Calculated properties

Ta (tantalum metal) in Im-3m, cubic, He at a vacancy trap site, He in 14-fold Ta coordination
functional: PBEsol on rescaled r2SCAN geometries
remark: not checked against measurements
binding energy of interstitial helium to the vacancy excluding ZPE (positive for attraction): 1.63 eV
He–vacancy binding energy (relative to interstitial He, positive for attraction, with r2SCAN ZPE correction): 1.68 eV